Crystal, Space group, Case, Method, Density [g/cm³], Mean distance to the nearest neighbour [Å], Shortest distance from B to its first shell of neighbours [Å], Longest distance from B to its first shell of neighbours [Å], Strain normal to the (001) plane [%]
SmIr3B, "Pm-3m, no. 221", (001)-plane biaxial strain: +1.5%, DFT (PBEsol), 16.10, 2.285, 2.085, 2.136, -0.909